P diffusion along the coincidence interface of Ru(0001) with Ti-terminated TiN(111), 16:13 coincidence cell, rotation angle 13.9°, TiN strained by 0.3% and 0.3%; PBEsol (remark: the same calculation in r2SCAN missed its lab check; an idealized interface); relative stability of substitutional P (energy above the lowest-energy P state there) 0.00 eV; relative stability of the P_Ru–V_Ru pair (energy above the most stable P state there) 1.50 eV; P interstitial(cy) energy relative to the P ground-state configuration there 2.33 eV